{"formula": "pentatitanium trisilicide (Ti₅Si₃)", "sg": "P6₃/mcm", "case": "single Si self-diffusion hop by the vacancy mechanism, 3.88 Å hop along (0, -0.39, 0.5) in fractional coordinates", "xc": "PBEsol + a wind-force scattering model", "remark": "the same calculation in r2SCAN missed its lab check; may be far off, as the crystal has few carriers; not relaxed in its magnetic state; the calculated sign isn't robust; its sign is often wrong in transition metals; the jump passes through an intermediate minimum", "wind effective charge–resistivity product K for current along the hop direction (negative if the atom is pushed with the electrons) [μΩ-cm]": -179}